According to GGA-PBEsol, As substituting for S (site 3 of 3) in Y3NiAlS7 (P63) (1 in 14) has a net spin magnetisation per cell of 2.945 μ_B and a highest spin moment of any atom of 0.900 μ_B.
At the r2SCAN+rVV10 level, O substituting for F in SrY2F8 (P4/mmm) (1 in 24) shows a net spin magnetisation per cell of 1 μ_B and a highest spin moment of any atom of 0.895 μ_B.
At the GGA-PBEsol level, the Ga_Mn defect in calcium manganese fluoride CaMnF₆ (Fm-3m) (1 in 4) (remark: doubtful: the moment doesn't fit the electron count, so bands are partly filled on this k-mesh) shows a net spin magnetisation per cell of 8.244 μ_B and a highest spin moment of any atom of 2.439 μ_B.
At the MS0 level, the Pb_Tl defect (site 1 of 2) in rubidium scandium thallium iodide RbScTl₂I₆ (R3) (1 in 6) (remark: doubtful) shows a net spin magnetisation per cell of 1.004 μ_B.
According to r2SCAN+D3(BJ), the Cl_Se defect (site 1 of 4) in PSe₄Y (P-1) (1 in 16) has a net spin magnetisation per cell of 1 μ_B and a highest spin moment of any atom of 0.249 μ_B.
According to r2SCAN+D4, the O_F defect in alpha-CaF₂ (12.5% O) has a net spin magnetisation per cell of 1 μ_B and a highest spin moment of any atom of 0.862 μ_B.
According to GGA-PBEsol, the neutral Oᵢ defect in intermetallic FeCo₃ (I4/mmm) (32-atom cell) (remark: doubtful) has a net spin magnetisation per cell of 56.55 μ_B.
According to r²SCAN, Cd substituting for Ti in geikielite (MgTiO3) (R-3) (7.14% Cd) has a net spin magnetisation per cell of 2 μ_B and a highest spin moment of any atom of 0.355 μ_B.